[r2SCAN] YCuSi2 [Cmcm], (131) surface: work function = 4.30 eV
[r²SCAN+U] Ca2MnWO6 [P21/c]: shear modulus = 70 GPa, Young's modulus = 180 GPa
[r²SCAN, Reuss's bound at 300 K] HfZrFe4 [F-43m]: Reuss bulk modulus at 300 K by r2SCAN = 140.8 GPa
[HSE06] TiGe7O16 [Immm]: electronic permittivity = 4.10, lowest optical vibration at Γ = 114 cm⁻¹, highest vibration at Γ, with the longitudinal shift = 870 cm⁻¹
[r²SCAN, harmonic] Lu4MgGe4 [Pnma]: root-mean-square displacement of Ge along one axis at 298 K by r2SCAN = 0.0854 Å
[MPB, on r²SCAN+rVV10 with the gap of HSE06] Pb3(BO3)2 [C2/m]: shortest wavelength at which a waveguide's dispersion is anomalous = 711 nm
[r2SCAN] Sc8As4S3 [C2/m]: shear modulus = 59 GPa, Young's modulus = 144 GPa
[r²SCAN+rVV10] Bi4Te5S [R-3m], temperature: 300: mean lattice thermal conductivity with one isotope of each element at 300 K by the Boltzmann equation in r2SCAN = 1.55 W/(m K), share of the heat-carrying phonons' scattering that is by four-phonon collisions at 300 K by the Boltzmann equation in r2SCAN = 9.0 %, free path beyond which half of the heat is carried at 300 K by the Boltzmann equation in r2SCAN = 24.8 nm